Calculated properties

rev-vdW-DF2 gives the band of the Si-O stretch of OH bonded to Si (mixed with the bend of OH bonded to Si; motion of the slab's own bonds; 6 modes per cell) at the reacting site before the step Ru(chd)(CO)3 → Ru(chd)(CO)2* + CO (chd = 1,3-cyclohexadiene) on low-cristobalite SiO<sub>2</sub>(101) (single-silanol coverage: 4.9 nm⁻²) (A<sub>cell</sub> = 1.6 nm²) an average length of the stretching bonds of 1.645 Å.